| Formula | System | Theory | Remark | Pd 3d5/2 BE (vs. EF, one-point calibration to experiment) [eV] | Pd 3d5/2 CLS relative to the substrate component [eV] |
|---|---|---|---|---|---|
| bare Pd(111) | surface Pd atom (bonded to H and 9 Pd; level with the adsorbate-free surface's top heavy atom; one of 6 alike) beside reacted trisilylamine (split into H6NSi3 (on Pd) and 3 × H (on Pd)), coverage 0.95 per nm² | PBEsol ΔSCF on r²SCAN+rVV10 geometries | its lab check passed, but had no case like this; other products may be lower | 335.02 | -0.07 |